{"compound": "gaseous GaCl(NMe2)2", "system": "name: chlorobis(dimethylamido)gallium", "method": "ωB97M-V//ωB97X-D3(BJ)", "vertical IP [eV]": 8.13}
{"compound": "monoclinic HfO2", "space_group": "P21/c", "system": "Si on Hf's site next to interstitial O, charge -1, spin 1/2, about C1 symmetry, nucleus: Si with 4 O at 1.63 to 1.66 Å, part of the defect, 3.09 Å from the atom with the most spin", "method": "r2SCAN on HSE06 geometries", "remark": "this charge is never the stable one", "N↑ − N↓ in the atom's Voronoi cell [electrons]": 0.011}